{"formula": "low-density amorphous InGaZnO4 (4.75 g/cm³)", "case": "O atom (bonded to 2 In and 1 Ga at 1.82 to 2.11 Å) (the higher in coupling of 2 such), defect-free, quenched sample 5", "xc": "HSE06 on r2SCAN geometries", "remark": "such values missed their lab check; a learned potential made the glass", "quadrupole coupling C_Q of ¹⁷O [MHz]": 5.52}